compound, space group, case, functional, isotropic surface stress f (tensile positive) [N/m]
ScPtGe(1 0 0), Pnma, "outermost layer half a plane of Sc, subsurface PtGe", r²SCAN, 0.2
Y2NiRu(1 0 2), P4/mmm, "outermost layer Y2NiRu, subsurface Y2NiRu", r²SCAN, 1.9
Mg2HgZnS4(1 0 2), I-42m, "outermost layer Mg2HgZnS4, subsurface Mg2HgZnS4", r²SCAN, 0.1
Tb16B4Br23(0 0 1), C2/m, "outermost layer Br (out of 3 Br), subsurface 2 Br (out of 3 Br) and 2 Tb", r²SCAN+rVV10, 0.0
AgInS2(10-11), R-3m, "outermost layer half a plane of Ag, subsurface S", r²SCAN, -0.3
Co2Ir3(01-12), R-3m, "outermost layer Ir, subsurface Co, Ir and Co", r²SCAN, 2.7
Yb2O2(CN2), P-3m1, "(01-11) surface, ending in O over N", r²SCAN, 1.6
B2 YRh, Pm-3m, "(110) surface, ending in YRh over YRh", r²SCAN, 2.4